PbSnO3 (space group I4/mcm, no. 140)
functional: MACE-MPA-0 (machine-learned potential)
E_f: -1.53 eV per atom

ordered Mg0.4Cd0.4Hg0.2S (space group Cm, no. 8)
functional: HSE06
volume per atom: 24.4 A^3/atom

ZrI2Cl (space group Amm2, no. 38), sulfur replacing iodine (SI) (site 2 of 3), site fraction 1/16
functional: r2SCAN+D3(BJ)
length of lattice vector a: 6.358 Å
cell length b: 12.35 Å
lattice constant c: 7.305 Å
average distance from the impurity site to the 2 nearest atoms: 2.428 Å
change in average atomic volume: -1.101 %

Ba2LuBiO6 (space group C2/m), Si substituting for Bi, 1 in 4
functional: HSE06
calculated largest gap near E_F: 2.439 eV
calculated gap between the highest occupied and lowest unoccupied levels: 0.792 eV
net spin magnetisation per cell: 1 μ_B
largest single-site spin moment (m_max): 0.238 μ_B

Bi2O2Se (space group I4/mmm, no. 139), palladium replacing bismuth (PdBi), site fraction 1/10
functional: r²SCAN
length of lattice vector a: 3.881 Å
lattice constant c: 12.86 Å
average distance from the impurity site to the 4 nearest atoms: 2.527 Å
change in average atomic volume: 4.059 %

MgZr2Rh (space group P4mm, no. 99), neutral zirconium-site vacancy (VZr) (4-fold site), 32-atom cell, μ_i = μ_i(pure element)
functional: r²SCAN
formation energy: 4.01 eV

In3Al2Sb5 (space group Cm), neutral Al-on-In antisite (site 1 of 2), 30-atom cell, from the pure elements
functional: SevenNet-0 (machine-learned potential)
formation energy: -0.11 eV

ordered Sn0.5GeSi0.5Pb (space group Cm, no. 8)
functional: AM05
DOS near E_F (about ±0.4 eV): 0.190 states/eV per atom